When Al(CH3CH(CH2)CH3)3Cl adsorbed on Al-terminated θ-CuAl2(001) is calculated with rev-vdW-DF2, the shortest Cl-Al distance (adsorbate Cl, surface Al) is 2.35 Å, the longest intra-adsorbate Al-C bond length is 2.05 Å, the max. C-C bond length (adsorbate) is 1.54 Å and the d_Al–Cl of the adsorbed species is 2.40 Å. We ran rev-vdW-DF2 on Ta(CH3C(CH2)CH3)Cl4 on the Al termination of Al3Ta(110) (remark: some starts fell apart, so it may be short-lived) and found that its shortest Cl-Al distance (adsorbate Cl, surface Al) is 2.35 Å, its longest intra-adsorbate Ta-C bond length is 2.22 Å, its max. C-C bond length (adsorbate) is 1.52 Å and its longest intra-adsorbate Ta-Cl bond length is 2.52 Å. We ran rev-vdW-DF2 on dimethylaluminium chloride adsorbed on adsorbate-free Al(111) (coverage 0.91 per nm², intact) and found that its shortest adsorbate–surface Cl–Al distance is 2.44 Å. We ran r2SCAN+rVV10 on a chlorotrimethylsilane molecule adsorbed on the clean (10-10) face of AlN (coverage 1.08 per nm², intact) (remark: at best metastable, as a reacted form is lower in r2SCAN+rVV10) and found that its shortest adsorbate–surface Cl–Al distance is 2.42 Å, its largest Si-Cl bond length change, adsorbed minus free molecule is 0.087 Å and its largest Si-C bond length change, adsorbed minus free molecule is -0.013 Å. We ran r2SCAN+rVV10 on atomically adsorbed chlorine on bare α-Al2O3(1-102) (coverage 0.82 per nm²) and found that its shortest adsorbate–surface Cl–Al distance is 2.35 Å. When atomic Cl adsorbed on Al/Sc-terminated Al3Sc(111) precovered with 13.8 Al per nm² (1.16 nm² cell) is calculated with rev-vdW-DF2, the shortest Cl-Al distance (adsorbate Cl, surface Al) is 2.22 Å.